Simulation summary

Ag3CrF6 (R-3); r2SCAN (remark: the magnetic order is undecided); net magnetic moment μ 0.30 μ_B/atom
Y4AuS2 (Cmcm); r2SCAN; density 6.05 g/cc; energy relative to the most stable decomposition products 1 meV/atom; cohesive energy 5.30 eV/atom; electronic DOS g(E_F) 0.44 per eV per atom